DFT results

compound	system	theory	remark	¹¹⁵In quadrupolar coupling constant C_Q [MHz]	quadrupolar asymmetry parameter ηQ
amorphous InGaZnO4 (cooled at 270 K/ps)	In atom (bonded to 6 O; 2.61 Å from the defect) at interstitial H (charge +1; as a hydroxyl; nearest metals Zn at 2.5 Å, Ga at 2.6 Å, In at 2.6 Å, Zn at 2.9 Å and In at 3.1 Å)	r²SCAN	such values missed their lab check, which had only other elements; a learned potential made the glass	-151	0.53